* HfSn2NbS8 (C2/m): PET-OMAD-S (machine-learned potential) bulk modulus 36 GPa
* tetragonal CoNi12Au3 (P4/mmm, no. 123): PET-OMat-S (machine-learned potential) bulk modulus 188 GPa
* MnIn2 (P4/mmm): DFT-PBEsol bulk modulus 79 GPa
* YCu3P2 (P-3m1): DFT-HSE06 bulk modulus 114 GPa